DFT results

LaOs4Sb12 [Im-3], r2SCAN structure by r2SCAN + spin-orbit coupling + Boltzmann transport with a constant mean free path (remark: not checked against measurements) => transverse Lorentz-force magnetoresistance Δρ/ρ (mean over three axes, B × MFP = 100 T nm) 1.7 %, transverse Lorentz-force magnetoresistance Δρ/ρ (mean over three axes, B × MFP = 1000 T nm) 47 %, longitudinal orbital MR ratio [ρ(B) − ρ(0)]/ρ(0) at Bℓ = 100 T nm, three-axis mean 0.76 %, longitudinal orbital MR ratio [ρ(B) − ρ(0)]/ρ(0) at Bℓ = 1000 T nm, three-axis mean 20 %
YNiAl4 [Cmcm], r2SCAN structure, axes a < c < b by r2SCAN + spin-orbit coupling + Boltzmann transport with a constant mean free path (remark: not checked against measurements) => transverse Lorentz-force magnetoresistance Δρ/ρ (mean over three axes, B × MFP = 100 T nm) 2.3 %, transverse Lorentz-force magnetoresistance Δρ/ρ (mean over three axes, B × MFP = 1000 T nm) 50 %, longitudinal orbital MR ratio [ρ(B) − ρ(0)]/ρ(0) at Bℓ = 100 T nm, three-axis mean 1.1 %, longitudinal orbital MR ratio [ρ(B) − ρ(0)]/ρ(0) at Bℓ = 1000 T nm, three-axis mean 19 %
C15 Au2Pb, r2SCAN structure by r2SCAN + Boltzmann transport with a constant mean free path (remark: not checked against measurements) => transverse Lorentz-force magnetoresistance Δρ/ρ (mean over three axes, B × MFP = 100 T nm) 10 %, transverse Lorentz-force magnetoresistance Δρ/ρ (mean over three axes, B × MFP = 1000 T nm) 300 %, longitudinal orbital MR ratio [ρ(B) − ρ(0)]/ρ(0) at Bℓ = 100 T nm, three-axis mean 2.9 %, longitudinal orbital MR ratio [ρ(B) − ρ(0)]/ρ(0) at Bℓ = 1000 T nm, three-axis mean 19 %
Sr2Pd [Pnma], r2SCAN structure, axes b < a < c by PBEsol + Boltzmann transport with a constant mean free path (remark: not checked against measurements) => transverse Lorentz-force magnetoresistance Δρ/ρ (mean over three axes, B × MFP = 100 T nm) 2.9 %, transverse Lorentz-force magnetoresistance Δρ/ρ (mean over three axes, B × MFP = 1000 T nm) 110 %, longitudinal orbital MR ratio [ρ(B) − ρ(0)]/ρ(0) at Bℓ = 100 T nm, three-axis mean 0.72 %, longitudinal orbital MR ratio [ρ(B) − ρ(0)]/ρ(0) at Bℓ = 1000 T nm, three-axis mean 10 %
Pd2In3 [P-3m1], r2SCAN structure by HSE06 + Boltzmann transport with a constant mean free path (remark: not checked against measurements) => transverse Lorentz-force magnetoresistance Δρ/ρ (mean over three axes, B × MFP = 100 T nm) 1.0 %, transverse Lorentz-force magnetoresistance Δρ/ρ (mean over three axes, B × MFP = 1000 T nm) 34 %, longitudinal orbital MR ratio [ρ(B) − ρ(0)]/ρ(0) at Bℓ = 100 T nm, three-axis mean 0.50 %, longitudinal orbital MR ratio [ρ(B) − ρ(0)]/ρ(0) at Bℓ = 1000 T nm, three-axis mean 11 %
ScRuSi [P-62m], r2SCAN structure by HSE06 + Boltzmann transport with a constant mean free path (remark: not checked against measurements) => transverse Lorentz-force magnetoresistance Δρ/ρ (mean over three axes, B × MFP = 100 T nm) 1.3 %, transverse Lorentz-force magnetoresistance Δρ/ρ (mean over three axes, B × MFP = 1000 T nm) 49 %, longitudinal orbital MR ratio [ρ(B) − ρ(0)]/ρ(0) at Bℓ = 100 T nm, three-axis mean 0.97 %, longitudinal orbital MR ratio [ρ(B) − ρ(0)]/ρ(0) at Bℓ = 1000 T nm, three-axis mean 28 %
SrIn2 [P63/mmc], r2SCAN structure by r2SCAN + spin-orbit coupling + Boltzmann transport with a constant mean free path (remark: not checked against measurements) => transverse Lorentz-force magnetoresistance Δρ/ρ (mean over three axes, B × MFP = 100 T nm) 4.9 %, transverse Lorentz-force magnetoresistance Δρ/ρ (mean over three axes, B × MFP = 1000 T nm) 160 %, longitudinal orbital MR ratio [ρ(B) − ρ(0)]/ρ(0) at Bℓ = 100 T nm, three-axis mean 1.2 %, longitudinal orbital MR ratio [ρ(B) − ρ(0)]/ρ(0) at Bℓ = 1000 T nm, three-axis mean 12 %
HfCoAs [Pnma], r2SCAN structure, axes b < a < c by r2SCAN + Boltzmann transport with a constant mean free path (remark: not checked against measurements; its Fermi surface is small, so slight doping could change this greatly) => transverse Lorentz-force magnetoresistance Δρ/ρ (mean over three axes, B × MFP = 100 T nm) 5.1 %, transverse Lorentz-force magnetoresistance Δρ/ρ (mean over three axes, B × MFP = 1000 T nm) 180 %, longitudinal orbital MR ratio [ρ(B) − ρ(0)]/ρ(0) at Bℓ = 100 T nm, three-axis mean 0.72 %, longitudinal orbital MR ratio [ρ(B) − ρ(0)]/ρ(0) at Bℓ = 1000 T nm, three-axis mean 9.9 %
ScPtIn [P-62m], r2SCAN structure by PBEsol + Boltzmann transport with a constant mean free path (remark: not checked against measurements) => transverse Lorentz-force magnetoresistance Δρ/ρ (mean over three axes, B × MFP = 100 T nm) 1.1 %, transverse Lorentz-force magnetoresistance Δρ/ρ (mean over three axes, B × MFP = 1000 T nm) 26 %, longitudinal orbital MR ratio [ρ(B) − ρ(0)]/ρ(0) at Bℓ = 100 T nm, three-axis mean 0.47 %, longitudinal orbital MR ratio [ρ(B) − ρ(0)]/ρ(0) at Bℓ = 1000 T nm, three-axis mean 9.3 %
YPd2Al [P63/mmc], r2SCAN structure by HSE06 + Boltzmann transport with a constant mean free path (remark: not checked against measurements) => transverse Lorentz-force magnetoresistance Δρ/ρ (mean over three axes, B × MFP = 100 T nm) 2.3 %, transverse Lorentz-force magnetoresistance Δρ/ρ (mean over three axes, B × MFP = 1000 T nm) 44 %, longitudinal orbital MR ratio [ρ(B) − ρ(0)]/ρ(0) at Bℓ = 100 T nm, three-axis mean 1.2 %, longitudinal orbital MR ratio [ρ(B) − ρ(0)]/ρ(0) at Bℓ = 1000 T nm, three-axis mean 17 %
θ-tantalum nitride [P-6m2], r2SCAN structure by r2SCAN + spin-orbit coupling + Boltzmann transport with a constant mean free path (remark: not checked against measurements; its Fermi surface is small, so slight doping could change this greatly) => transverse Lorentz-force magnetoresistance Δρ/ρ (mean over three axes, B × MFP = 100 T nm) 3.7 %, transverse Lorentz-force magnetoresistance Δρ/ρ (mean over three axes, B × MFP = 1000 T nm) 160 %, longitudinal orbital MR ratio [ρ(B) − ρ(0)]/ρ(0) at Bℓ = 100 T nm, three-axis mean 0.39 %, longitudinal orbital MR ratio [ρ(B) − ρ(0)]/ρ(0) at Bℓ = 1000 T nm, three-axis mean 5.8 %
beta-divanadium hydride [C2/m], r2SCAN structure, axes b < a < c by r2SCAN + Boltzmann transport with a constant mean free path (remark: not checked against measurements; the lattice has imaginary phonons at 295 K in one or more functionals) => transverse Lorentz-force magnetoresistance Δρ/ρ (mean over three axes, B × MFP = 100 T nm) 0.60 %, transverse Lorentz-force magnetoresistance Δρ/ρ (mean over three axes, B × MFP = 1000 T nm) 19 %, longitudinal orbital MR ratio [ρ(B) − ρ(0)]/ρ(0) at Bℓ = 100 T nm, three-axis mean 0.32 %, longitudinal orbital MR ratio [ρ(B) − ρ(0)]/ρ(0) at Bℓ = 1000 T nm, three-axis mean 11 %
HfOs2 [P63/mmc], r2SCAN structure by r2SCAN + spin-orbit coupling + Boltzmann transport with a constant mean free path (remark: not checked against measurements) => transverse Lorentz-force magnetoresistance Δρ/ρ (mean over three axes, B × MFP = 100 T nm) 1.7 %, transverse Lorentz-force magnetoresistance Δρ/ρ (mean over three axes, B × MFP = 1000 T nm) 48 %, longitudinal orbital MR ratio [ρ(B) − ρ(0)]/ρ(0) at Bℓ = 100 T nm, three-axis mean 0.64 %, longitudinal orbital MR ratio [ρ(B) − ρ(0)]/ρ(0) at Bℓ = 1000 T nm, three-axis mean 16 %
Zr2NiAs2 [P63/mmc], r2SCAN structure by r2SCAN + spin-orbit coupling + Boltzmann transport with a constant mean free path (remark: not checked against measurements) => transverse Lorentz-force magnetoresistance Δρ/ρ (mean over three axes, B × MFP = 100 T nm) 3.0 %, transverse Lorentz-force magnetoresistance Δρ/ρ (mean over three axes, B × MFP = 1000 T nm) 110 %, longitudinal orbital MR ratio [ρ(B) − ρ(0)]/ρ(0) at Bℓ = 100 T nm, three-axis mean 1.0 %, longitudinal orbital MR ratio [ρ(B) − ρ(0)]/ρ(0) at Bℓ = 1000 T nm, three-axis mean 18 %
YRu4Sn6 [I-42m], r2SCAN structure by LAK + Boltzmann transport with a constant mean free path (remark: not checked against measurements) => transverse Lorentz-force magnetoresistance Δρ/ρ (mean over three axes, B × MFP = 100 T nm) 1.0 %, transverse Lorentz-force magnetoresistance Δρ/ρ (mean over three axes, B × MFP = 1000 T nm) 38 %, longitudinal orbital MR ratio [ρ(B) − ρ(0)]/ρ(0) at Bℓ = 100 T nm, three-axis mean 0.49 %, longitudinal orbital MR ratio [ρ(B) − ρ(0)]/ρ(0) at Bℓ = 1000 T nm, three-axis mean 19 %
Ti2Ag [I4/mmm], r2SCAN structure by LAK + Boltzmann transport with a constant mean free path (remark: not checked against measurements) => transverse Lorentz-force magnetoresistance Δρ/ρ (mean over three axes, B × MFP = 100 T nm) 0.27 %, transverse Lorentz-force magnetoresistance Δρ/ρ (mean over three axes, B × MFP = 1000 T nm) 14 %, longitudinal orbital MR ratio [ρ(B) − ρ(0)]/ρ(0) at Bℓ = 100 T nm, three-axis mean 0.20 %, longitudinal orbital MR ratio [ρ(B) − ρ(0)]/ρ(0) at Bℓ = 1000 T nm, three-axis mean 11 %